First-principles data

formula	space group	system	functional	result
tetragonal zirconia	-	Pd_Zr	r2SCAN	Bader charge of the Pd atom (defect charge -4) 0.09 e
Cu2O	Pn-3m	Pd on Cu's site	r2SCAN	Bader charge of the Pd atom (defect charge +1) 0.31 e; Bader charge of the Pd atom (defect charge 0) 0.20 e; Bader charge of the Pd atom (defect charge -1) 0.01 e